DFT results

N on O's site with added F near the interface of amorphous Al2O3 on amorphous InGaZnO4, 2.5 Å into the amorphous InGaZnO4 from interface 1 by hybrid DFT (HSE06) (remark: one site in one model; includes a wider rearrangement of the stack; an unsure charge correction; not checked against measurements) => energy gain on capture of a free F atom (positive if bound) without change of the charge state -1 2.97 eV, E$_{bind}$ of F (isolated-atom reference, positive = stable against loss of the atom), E$_F$ at the amorphous InGaZnO$_4$ CBM 4.09 eV
missing O atom with F added, near the boundary of amorphous SiO$_2$ on amorphous InGaZnO$_4$, distance from interface 1 into the amorphous InGaZnO$_4$: 0.8 Å by HISS (remark: one site in one model; a lower structure may be missing; not checked against measurements) => binding energy of F relative to a free F atom (positive if bound), Fermi level at the VBM of amorphous InGaZnO$_4$ 2.53 eV, binding energy E$_b$ referenced to an isolated F atom, positive for a bound state, for the Fermi level at the middle of the amorphous InGaZnO$_4$ band gap 4.31 eV, E$_{bind}$ of F (isolated-atom reference, positive = stable against loss of the atom), E$_F$ at the amorphous InGaZnO$_4$ CBM 6.09 eV